{"compound": "BaAgAs", "space_group": "I4_1md, tetragonal", "method": "r²SCAN+rVV10 shifted to the HSE06 gap", "refractive index at 589 nm (across c)": 3.91, "refractive index at 589 nm (along c)": 4.61}
{"compound": "ordered Cs0.5K0.5Fe2S3", "space_group": "Amm2, orthorhombic", "method": "r²SCAN shifted to the HSE06 gap", "refractive index at 589 nm (along a)": 2.93, "refractive index at 589 nm (along b)": 2.84, "refractive index at 589 nm (along c)": 2.30}
{"compound": "YOF", "space_group": "Pnma, orthorhombic", "method": "r²SCAN shifted to the HSE06 gap", "refractive index at 589 nm (along a)": 1.79, "refractive index at 589 nm (along b)": 1.82, "refractive index at 589 nm (along c)": 1.78, "measured": "YOF (orthorhombic): refractive index 1.76 (at 589 nm)"}
{"compound": "Sr3YCr2O8", "space_group": "P1", "method": "r²SCAN+U shifted to the HSE06 gap", "refractive index at 589 nm (at 45° from b)": 2.09, "refractive index at 589 nm (nearly perpendicular to the ab plane)": 2.25, "refractive index at 589 nm (at 46° from b)": 4.37}
{"compound": "K3Ce2InS6", "space_group": "C2/m", "method": "r²SCAN+rVV10 shifted to the HSE06 gap", "refractive index at 589 nm (perpendicular to the ab plane)": 2.03, "refractive index at 589 nm (along a)": 2.15, "refractive index at 589 nm (along b)": 2.15}
{"compound": "K4Fe3F12", "space_group": "C2/m, monoclinic", "method": "r²SCAN+U shifted to the HSE06 gap", "refractive index at 589 nm (nearly perpendicular to the ab plane)": 1.53, "refractive index at 589 nm (along b)": 1.55, "refractive index at 589 nm (at 3° from a)": 1.55}
{"compound": "LaNbVO6", "space_group": "C2, monoclinic", "method": "r²SCAN+U shifted to the HSE06 gap", "refractive index at 589 nm (at 24° from c)": 2.07, "refractive index at 589 nm (along b)": 2.17, "refractive index at 589 nm (at 25° from a)": 2.28}
{"compound": "ordered Cs0.5K0.5I0.5Br0.5", "space_group": "R3m, rhombohedral", "method": "r²SCAN+rVV10 shifted to the HSE06 gap", "refractive index at 589 nm (across c)": 1.71, "refractive index at 589 nm (along c)": 1.72}
{"compound": "LaAg3P2S8", "space_group": "C2/c", "method": "r²SCAN shifted to the HSE06 gap", "refractive index at 589 nm (at 19° from a)": 2.44, "refractive index at 589 nm (at 14° from c)": 2.50, "refractive index at 589 nm (along b)": 2.51}
{"compound": "ordered LaI1.5Cl1.5", "space_group": "P-6, hexagonal", "method": "r²SCAN shifted to the HSE06 gap+SOC", "refractive index at 589 nm (across c)": 2.21, "refractive index at 589 nm (along c)": 2.22}
{"compound": "Na4VS4", "space_group": "I-42m", "method": "r²SCAN+rVV10 shifted to the HSE06 gap", "refractive index at 589 nm (across c)": 2.03, "refractive index at 589 nm (along c)": 2.08}
{"compound": "Cs2AgI5", "space_group": "Fmmm, orthorhombic", "method": "r²SCAN+rVV10 shifted to the HSE06 gap", "refractive index at 589 nm (along a)": 1.82, "refractive index at 589 nm (along b)": 3.05, "refractive index at 589 nm (along c)": 2.20}